Computed values

HSE06 hybrid DFT gives Cᵢ in monoclinic zirconia (charge +3, spin 1/2, about C1 symmetry, nucleus: Zr with 7 O at 2.02 to 2.37 Å, 4.56 Å from the atom with the most spin) (remark: this charge is never the stable one; the isotropic part is numerically unsure by about 3 MHz; the isotropic part lacks core polarization) an isotropic ⁹¹Zr HFCC of -7.85 MHz.